DFT results

We ran EAM (force field) on tetragonal Pt2CuAl6 [No. 139] ((001)-plane biaxial strain: +1.5%) and found that its lowest optical-branch frequency at the BZ center (negative for an imaginary mode) is -43.24 cm-1.

We ran r2SCAN+rVV10 on monoclinic H4MnO2Br2 [No. 12] (uniaxial [010] strain of +1%) (remark: not the ground state; doubtful) and found that its electron effective mass m* is 1.86 mₑ.